{"compound": "calcite-type AlBO3", "space_group": "R-3c", "system": "Pb substituting for Al, 1 in 8", "method": "DFT-PBE", "lattice constant a [Å]": 4.582, "lattice constant c [Å]": 14.40, "average nearest-neighbor distance at the 6-coordinate dopant site [Å]": 2.285, "relative change in mean atomic volume [%]": 7.102}
{"compound": "trigonal antimony triiodide", "system": "Pb_{Sb}, 1 out of 8", "method": "r2SCAN+D3(BJ)", "lattice constant a [Å]": 7.447, "lattice constant c [Å]": 20.82, "average nearest-neighbor distance at the 6-coordinate dopant site [Å]": 3.183, "relative change in mean atomic volume [%]": 0.013}
{"compound": "LiFeAs (lithium iron arsenide)", "space_group": "#129", "system": "neutral Li_{i}, 24-site supercell", "method": "DFT-PBE", "remark": "doubtful", "largest host-atom relaxation distance [Å]": 0.280}
{"compound": "TaWN2", "space_group": "#187", "method": "DFT-PBE", "lattice constant a [Å]": 2.913, "lattice constant c [Å]": 5.797, "ρ [g/cm³]": 15.31, "mean NN distance [Å]": 2.214, "shortest interatomic distance d_min [Å]": 2.209}